DFT results

formula & space group & theory & net moment [μB per atom] \\
\hline
TaNbCrMn & P4mm, tetragonal & r²SCAN & 0.18 \\